Formula, Case, Theory, Remark, Largest force drawing F back toward the surface [eV/Å], Outward normal displacement of F at peak force [angstrom], Polar ejection angle θ as the F clears the surface [°], Tangential kinetic energy of the fluorine atom as it breaks free of the surface [eV], Kinetic energy in the slab upon escape of the fluorine atom [eV], Maximum displacement magnitude among slab atoms when the F recoil has just cleared the surface [angstrom]
"rearranged form of fluorinated β-Ga2O3(010), with terminal F and bridging F", "recoil ejection of F from the surface, individual trajectory of fluorine recoiling perpendicularly outward from the very top of the slab, initial kinetic energy 5.731 eV, 1 F–Ga bond to the surface, 0 K, 1.37 nm² cell", r2SCAN molecular dynamics, -, 4.33, 0.44, 10, 0.01, 0.14, 0.33
initially adsorbate-free TiN(100) slab with F added at an areal density of 5.6 nm⁻², "recoil ejection of F from the surface, individual trajectory of fluorine recoiling perpendicularly outward from the very top of the slab, initial kinetic energy 6.625 eV, 1 F–Ti bond to the surface, 0 K, 0.71 nm² cell", r2SCAN molecular dynamics, the fragment may still share charge with the slab where its flight was stopped, 3.60, 0.53, 0, 0.00, 0.19, 0.13